formula  system  method  remark  result
ferroelectric Pca2_1 Hf0.5Zr0.5O2(001) film sandwiched between N-terminated HfN(111) electrodes under short-circuit conditions  8 cation layers, ordered alloy, rock-salt HfN strained to match the film, abrupt interfaces, single domain, polarization referenced to cubic fluorite  r²SCAN+rVV10  not checked against measurements; the electrode is strained by up to 5.3%; an electrode reconstructed  zero-field OOP polarization of the mid-film geometry (ref. cubic fluorite) 48.7 μC/cm2; mid-film ε⊥ (vs. bulk clamped to the film's in-plane lattice) 0.2 %
a shorted capacitor of wurtzite Al0.67Sc0.33N (0001) between Ti-ended TiN(111) electrodes  8 cation planes thick, ordered alloy with zigzag chains of the rarer cation, rock-salt TiN strained to fit the film, single domain, with Si in place of all the outermost cations at its top interface, polarized toward the top interface  r²SCAN+rVV10  not checked against measurements; the electrode is strained by up to 5.6%  zero-field OOP polarization of the mid-film geometry (layered-hexagonal ref.) 113.4 μC/cm2; electric displacement field (D) at the film midplane 117.0 μC/cm2; mid-film ε⊥ (vs. bulk clamped to the film's in-plane lattice) 0.4 %
orthorhombic (Pca2_1) ZrO2(001) ferroelectric capacitor with Mo(110) electrodes at zero bias  8 cation planes thick, bcc Mo strained to fit the film, abrupt single-domain model, polarization counted from cubic fluorite, with 1/2 O removed and 1/2 F added for each outermost cation at its top interface, polarized away from the top interface  r²SCAN+rVV10  not checked against measurements  zero-field OOP polarization of the mid-film geometry (ref. cubic fluorite) 53.7 μC/cm2; electric displacement field (D) at the film midplane 53.8 μC/cm2; mid-film ε⊥ (vs. bulk clamped to the film's in-plane lattice) -0.1 %; avg. out-of-plane polar cation–anion offset (bulk) 0.29 angstrom
wurtzite Ga0.67Sc0.33N(0001) capacitor with short-circuited W(110) electrodes  film of 8 cation monolayers, minority cations ordered in zigzag chains, bcc W strained in-plane to the film, single-domain  r²SCAN+rVV10  not checked against measurements; an interface reacted  zero-field OOP polarization of the mid-film geometry (layered-hexagonal ref.) 117.8 μC/cm2; electric displacement field (D) at the film midplane 119.9 μC/cm2; mid-film ε⊥ (vs. bulk clamped to the film's in-plane lattice) 0.3 %